Simulation summary

ZnPbP2 [I-42d, #122], in the ZnSnP2 lattice by r2SCAN → mean nearest-neighbor separation 2.393 Å, mean distance d_avg of the 4 nearest atoms from the Pb site 2.575 Å